Simulation summary

Task: estimate the DFT-PBEsol result for Re_1 on Hf(0001).
Answer: distance to the nearest Hf atom (at the easiest hop's saddle) 2.49 Å, height above the clean surface's outermost atom (at the easiest hop's saddle) 1.71 Å and magnitude of its Hirshfeld spin moment (at the easiest hop's saddle) 0.00 μB